Computed values

Compound	Symmetry	System	Method	Result
Hf₂N₄NbTi	R3m, #160	(112̄0) facet, 6.2 Å thick film	PBEsol	workfunction 3.35 eV
AuPt₅V₄	P4/mmm, #123	-	PET-OMAD-S (machine-learned potential)	C44 95.11 GPa; Poisson's ratio (Voigt–Reuss–Hill average) 0.306; polycrystalline longitudinal sound velocity 4.874 km s⁻¹; shear sound speed (polycrystalline) 2.575 km s⁻¹; θD from the mean sound velocity 353.9 K